Computed values

According to ωB97M-V/SMD//B3LYP-D4, Si–Ge bond cleavage in SiH2(OH)-GeH3 (a cluster model of SiGe) by F⁻ in aqueous solution (3 extra explicit H2O, [etchant] = 1 M, associative pathway) (remark: this method missed its lab check; no saddle was found, so a constrained structure stands in for it) has an E_el(TS1, Si-F formation) − E_el(separated reactants) of -36.8 kJ/mol.
At the ωB97M-V/SMD//B3LYP-D4 level, the aqueous oxidation of the Si-H bond of Si(OSiH3)2(SiH3)-H (a cluster model of silicon's native oxide) by ClO⁻ (3 further explicit waters, etchant at 1 mol/L, multistep oxidation) (remark: this method missed its lab check; no saddle was found, so a constrained structure stands in for it) shows an E_el(TS1, Si-O formation) − E_el(separated reactants) of -35.8 kJ/mol.